According to HSE12s, BAl3PSb3 (space group R3m) has a density of states within about 0.2 eV of the Fermi energy of 0.061 states/eV per atom.

According to MS1, tetragonal FeMnLaGe2 (space group I-4m2) (at the lattice parameters of LaMnFeSi2) (remark: doubtful: a control may not isolate what it is meant to, or may not be quite as described) has a density of states within about 0.2 eV of the Fermi energy of 0.453 states/eV per atom, a degree of spin polarisation around E_F of 7.04 % and a largest local magnetic moment (spin contribution) of 3.469 μ_B.

According to PBEsol+SOC, tetragonal Ni2TiCa (space group P4/mmm) has a density of states within about 0.2 eV of the Fermi energy of 0.713 states/eV per atom.

At the BEEF-vdW level, monoclinic RhCoTa (space group C2/m) shows a density of states within about 0.2 eV of the Fermi energy of 0.783 states/eV per atom.

At the HSE12s level, tetragonal AgZrGe2 (space group P4/nmm) (remark: doubtful: the k-mesh, or the interpolation on it, may be too coarse) shows a density of states within about 0.2 eV of the Fermi energy of 0.396 states/eV per atom.

According to HISS+SOC, cubic InAg4Sr (space group F-43m) has a density of states within about 0.2 eV of the Fermi energy of 0.395 states/eV per atom.

According to DFT (LDA), Nb (space group Fddd) (-0.75% biaxial strain in the (010) plane) has a density of states within about 0.2 eV of the Fermi energy of 1.074 states/eV per atom, an average Fermi velocity of 5.836 10⁵ m/s, a total energy per atom referenced to zero strain of 1.576 meV/atom and a half-trace of the in-plane stress tensor (compression negative) of -1.579 GPa.

At the DFT-HSE06 level, D019 SnNi3 (-1.6% (10-10) biaxial strain) shows a density of states within about 0.2 eV of the Fermi energy of 0.321 states/eV per atom, a total energy per atom referenced to zero strain of 6.746 meV/atom and a half-trace of the in-plane stress tensor (compression negative) of -5.541 GPa.

According to rVV10, rhombohedral zirconium(IV) selenide (space group R-3m) (at the lattice parameters of ZrS2) has a density of states within about 0.2 eV of the Fermi energy of 0.124 states/eV per atom.

At the HSEsol level, tetragonal Zn2RuY (space group I4/mmm) shows a density of states within about 0.2 eV of the Fermi energy of 0.282 states/eV per atom and an average Fermi velocity of 7.813 10⁵ m/s.

At the PBEsol+SOC level, trigonal CuNiRu (space group P3m1) shows a density of states within about 0.2 eV of the Fermi energy of 1.121 states/eV per atom.

According to DFT-PBEsol, Ba2CuAu (space group P63/mmc) (-0.75% uniaxial strain along [1-100]) has a density of states within about 0.2 eV of the Fermi energy of 0.659 states/eV per atom, a total energy per atom referenced to zero strain of 0.253 meV/atom and a σ (uniaxial, tension positive) of -0.288 GPa.

According to DFT (LDA), rhombohedral CrCaF6 (space group R-3m) has a density of states within about 0.2 eV of the Fermi energy of 0.838 states/eV per atom, a degree of spin polarisation around E_F of 100 % and a largest local magnetic moment (spin contribution) of 1.868 μ_B.

According to DFT-r2SCAN, orthorhombic AlCuRu2 (space group Pmmm) (at the lattice parameters of Pt2CuAl) has a density of states within about 0.2 eV of the Fermi energy of 1.383 states/eV per atom and an average Fermi velocity of 3.066 10⁵ m/s.

At the r2SCAN+SOC level, Hf2ZrRh (space group P4/mmm) (+1.6% uniaxial strain along [110], other dimensions held) shows a density of states within about 0.2 eV of the Fermi energy of 0.901 states/eV per atom, an average Fermi velocity of 3.413 10⁵ m/s, a total energy per atom referenced to zero strain of 3.218 meV/atom and a σ (uniaxial, tension positive) of 3.155 GPa.

According to HSEsol, tetragonal NiAu2ScB (space group P4/mmm) has a density of states within about 0.2 eV of the Fermi energy of 0.373 states/eV per atom.